Q: What does r2SCAN give for LiCuNi2O4 in P-1?
A: The net magnetic moment μ is 0.00 Bohr magnetons per atom.

Q: What does r2SCAN give for Cs2HgO2 in I4/mmm?
A: The net magnetic moment μ is 0.00 Bohr magnetons per atom.

Task: estimate the r2SCAN result for CoMnO4 in I4_1md.
Answer: net magnetic moment μ 0.17 Bohr magnetons per atom

Q: What does r2SCAN give for YCoN2 in P4/mmm (remark: the magnetic order is undecided)?
A: The net magnetic moment μ is 0.00 Bohr magnetons per atom.

Q: What does r2SCAN give for GdIrAgH6 in F-43m (remark: the magnetic order is undecided)?
A: The net magnetic moment μ is 0.00 Bohr magnetons per atom.

Task: estimate the PBE result for Ge2TeS in R3m.
Answer: net magnetic moment μ 0.00 Bohr magnetons per atom

Task: estimate the r2SCAN result for ThFe2Al3 in Cmmm.
Answer: net magnetic moment μ 0.00 Bohr magnetons per atom

Q: What does r²SCAN+rVV10 give for BaSr(CO3)2 in R3m?
A: The net magnetic moment μ is 0.00 Bohr magnetons per atom.

Task: estimate the r2SCAN result for Li4Ni3H12 in Im-3m.
Answer: net magnetic moment μ 0.00 Bohr magnetons per atom

Q: What does HSE06 give for Ba2MgWN4 in I-4?
A: The net magnetic moment μ is 0.00 Bohr magnetons per atom.

Task: estimate the r²SCAN+rVV10 result for Sr3La2I6Br6 in P6/m.
Answer: net magnetic moment μ 0.00 Bohr magnetons per atom

Task: estimate the r2SCAN result for KBiTi2O6 in Imm2.
Answer: net magnetic moment μ 0.00 Bohr magnetons per atom

Task: estimate the r2SCAN result for NaMgBi in Pnma.
Answer: net magnetic moment μ 0.00 Bohr magnetons per atom

Q: What does vdW-DF-cx give for Mg(BF4)2 in P-3m1?
A: The net magnetic moment μ is 0.00 Bohr magnetons per atom.

Task: estimate the PBE result for CsSn2Cl5 in I4/mcm.
Answer: net magnetic moment μ 0.00 Bohr magnetons per atom

Task: estimate the PBE result for Ti5Ga3 in I4/mcm.
Answer: net magnetic moment μ 0.29 Bohr magnetons per atom

Q: What does PBEsol give for Y9Zr4Rh4Sb13 in Imm2?
A: The net magnetic moment μ is 0.00 Bohr magnetons per atom.

Task: estimate the HSE06 result for BaAuP in P6_3/mmc.
Answer: net magnetic moment μ 0.00 Bohr magnetons per atom

Task: estimate the r2SCAN result for Na2Mn5As4 in R-3m (remark: the magnetic order is undecided).
Answer: net magnetic moment μ 0.45 Bohr magnetons per atom

Q: What does r2SCAN give for NaGdSiSe4 in Pnma?
A: The net magnetic moment μ is 0.00 Bohr magnetons per atom.

Q: What does r2SCAN give for ZnAl2SiP4 in I-4?
A: The net magnetic moment μ is 0.00 Bohr magnetons per atom.

Q: What does r²SCAN+U give for CsNa2FeF6 in C2/m?
A: The net magnetic moment μ is 0.00 Bohr magnetons per atom.

Q: What does r²SCAN+U give for Sr2NiTeO6 in I4/m?
A: The net magnetic moment μ is 0.00 Bohr magnetons per atom.

Q: What does r²SCAN+U give for LiNi2MnO6 in C2?
A: The net magnetic moment μ is 0.00 Bohr magnetons per atom.

Task: estimate the PBE result for CoSn2 in I4/mcm.
Answer: net magnetic moment μ 0.00 Bohr magnetons per atom

Q: What does r²SCAN+rVV10 give for CsKPa2Se6 in P-6m2?
A: The net magnetic moment μ is 0.00 Bohr magnetons per atom.

Q: What does r2SCAN give for CaYReH6 in F-43m?
A: The net magnetic moment μ is 0.00 Bohr magnetons per atom.

Q: What does r2SCAN give for YScS3 in Fddd?
A: The net magnetic moment μ is 0.00 Bohr magnetons per atom.

Task: estimate the r²SCAN+U result for K5Mo11O31 in Pm (remark: the magnetic order is undecided).
Answer: net magnetic moment μ 0.12 Bohr magnetons per atom

Q: What does r2SCAN give for Bi2SiO5 in Aem2?
A: The net magnetic moment μ is 0.00 Bohr magnetons per atom.

Task: estimate the r²SCAN+rVV10 result for Li5CCl in P4/mmm.
Answer: net magnetic moment μ 0.00 Bohr magnetons per atom

Q: What does r2SCAN give for RhZrNb2Se6 in P6_322?
A: The net magnetic moment μ is 0.00 Bohr magnetons per atom.